We ran r2SCAN+rVV10 on the band of the rock of SiH3 bonded to Ge (2 modes per cell) at the reacting site after the step SiH4(g) → SiH3* + H* (at neighbouring atoms of two dimers in one row (bare Si and bare Ge)) on silicon (001) (clean, 2x1 reconstruction) (2.4 nm² cell) (remark: the product may have lower forms) and found that its intensity-weighted average harmonic wavenumber is 509 cm⁻¹ and its harmonic frequency with H replaced by D is 380 cm⁻¹.
When the gas-phase dissociative electron attachment e⁻ + Ga(CH2tBu)Cl2 → Ga(CH2tBu)Cl + Cl⁻ is calculated with B2GP-PLYP-D3(BJ)//ωB97X-D3(BJ) (remark: not checked against measurements), the thermodynamic energy threshold E_thr at 0 K is 0.83 eV.
We ran r2SCAN+rVV10 on an O atom (in C5O5W; bonded to C; one of 2 alike) of the adsorbed product of the step W(CO)6 → W(CO)5* + CO* on adsorbate-free Mo(110) (coverage 0.89 per nm²) (remark: the product may have lower forms) and found that its length of the O–C bond is 1.14 Å and its height h above the top non-H atom of the adsorbate-free slab is 3.9 Å.
When the gas-phase reaction Ge(CF3)Cl3 → Ge(CF3)Cl2 + Cl is calculated with ωB97M-V//PBE0-D3(BJ), the DH_298 (bond dissociation enthalpy) is 379.0 kJ/mol, the ΔG (298 K, 1 bar) is 334 kJ/mol, the ΔG (500 K, 1 bar) is 303 kJ/mol and the ΔG (700 K, 1 bar) is 272 kJ/mol.
We ran PBE0-D3(BJ)//ωB97X-D3(BJ) on the reaction SnF4(AsH3)(g) + e⁻ → SnF3(AsH3)⁺(g) + F⁻(g) + e⁻ (remark: not checked against measurements) and found that its thermodynamic energy threshold E_thr at 0 K is 8.98 eV.
When the As–F complex (As_Ge–F_i) in diamond-cubic Ge in Fd-3m (in its lowest form at each charge) is calculated with r2SCAN, the minimum principal component of the elastic dipole tensor for q = 0 (positive = expansive) is 3.9 eV, the intermediate eigenvalue of the elastic dipole tensor in charge state 0 (positive for lattice expansion) is 3.9 eV and the P1 in the 0 charge state (elastic dipole principal values ordered P1 ≥ P2 ≥ P3, positive for dilatation of the crystal) is 4.8 eV.
We ran LAK with a full core hole on r2SCAN geometries on a hydroxyl's O at interstitial H (charge +1) in amorphous In-Ga-Zn-O (In:Ga:Zn = 4:2:3) (remark: such values missed their lab check; a learned potential made the glass; some sites aren't minima in HSE06; some sites include a lasting rearrangement of the glass) and found that its average shift in the center of gravity of the O K-edge absorption spectrum relative to the same atom without the defect (16 sites) is 1.00 eV, its first-moment (centroid) shift ΔE of the O K-edge absorption versus the same atom in the defect-free host, lowest of 16 sites is 0.66 eV, its defect-induced shift of the O K-edge XAS centroid for the same atom (highest of 16 sites) is 1.47 eV, its O K-edge XAS centroid shift std. dev. (1σ, 16 sites) is 0.22 eV, its shift of the intensity-weighted mean energy of the oxygen K-edge absorption from the same atom's defect-free value, averaged across the 3 sites where the absorber is bound to 2 In and 1 Zn is 1.16 eV and its shift of the intensity-weighted mean energy of the oxygen K-edge absorption from the same atom's defect-free value, averaged across the 6 sites where the absorber is bound to 1 In and 2 Zn is 0.90 eV.
We ran r2SCAN-D4/SMD//B3LYP-D4 on the cleavage of the Si–N bond of the silicon nitride cluster model Si(NH2)2F-NHSiH3 by H3PO4 in aqueous solution (4 further explicit waters, etchant at 1 mol/L, associative path) (remark: this method missed its lab check; probably overstates the barrier, as another protonated group would leave first; ωB97M-V's Si-N barriers are far below those from measured etch rates) and found that its overall free-energy barrier ΔG‡ (25 °C, largest climb from the reactants or any earlier minimum) is 33.2 kJ/mol and its log10 of the Eyring rate constant per bond (s⁻¹) at 25 °C and 1 M etchant is 7.0.